cubic Au(111)/orthorhombic GdScO3(001), lattice match 2 by r²SCAN+rVV10 → shortest distance across 2.22 Å, interface dipole 1.14 eV
WSSe/PtTeS vdW heterojunction by r²SCAN+rVV10 (remark: unreliable, as it has next to no gap) → binding energy 16.8 meV/Å², spacing 3.32 Å, interface dipole -0.335 eV
cubic Li2O(111) covered by cubic TaN(100) by r²SCAN+rVV10 with HSE06 band edges (remark: this method failed a lab check: a barrier's change between two metals on one substrate) → electron barrier 3.07 eV, hole barrier 3.60 eV
Al0.1875Ga0.8125P0.875Sb0.125/GaAs on GaAs(001) by HSE06 + spin-orbit coupling → electron barrier from the first layer into the second -0.0861 eV, hole barrier from the first layer into the second -0.185 eV, calculated first layer's gap 1.58 eV, calculated second layer's gap 1.30 eV
interface between Y3Si5 and Si(110) by r2SCAN → interface energy 0.944 J/m²
Fm-3m Cu(111) on P42/mnm ZnF2(110) by r²SCAN+rVV10 (remark: this method failed a lab check: work of separation) → work of separation 0.765 J/m²
junction between AlSb0.1875P0.8125 and GaP, (110) orientation, at the in-plane lattice constant of GaP by HSE06 + spin-orbit coupling → electron barrier from the first layer into the second 0.817 eV, hole barrier from the first layer into the second 0.297 eV, calculated second layer's gap 2.22 eV
Fm-3m Pd(111) on P42/mnm MgSb2O6(001) by r²SCAN+rVV10 → shortest distance across 2.05 Å, interface dipole -0.773 eV
cubic TaN(100)/tetragonal CoPt(001) by r²SCAN+rVV10 → work of separation 3.53 J/m², shortest distance across 2.60 Å, contact potential -1.37 eV
PdPt/a-ZrO2 by r2SCAN (remark: a learned potential made the glass; this method failed a lab check: effective work function on HfO₂) → effective work function 5.00 eV
ordered inverse spinel O4SnZn2 in No. 91 by HSE06 → calculated band gap 3.3 eV
tetragonal CCr2Ni2Se2Si6Th4 in No. 139 by r2SCAN → formation energy -0.9 eV per atom
tetragonal MgGeP2(110)/tetragonal CdZnTe2(100) [zincblende (110)] junction by r²SCAN+rVV10 with HSE06 band edges → valence offset (film less substrate) -0.272 eV, conduction offset (film less substrate) 0.284 eV
F-43m GaAs(110) on Pnma Sr3GeO(100) by r²SCAN+rVV10 → work of separation 1.21 J/m², shortest distance across 2.32 Å, interface dipole 2.46 eV
Cmcm ZrGe2(001) on Fm-3m NaCl(100), fit 2 by r²SCAN+rVV10 → shortest distance across 2.76 Å, interface dipole 1.36 eV
cubic LaPt2(111)/cubic KBr(100) by r²SCAN+rVV10 → shortest distance across 2.70 Å, interface dipole 1.99 eV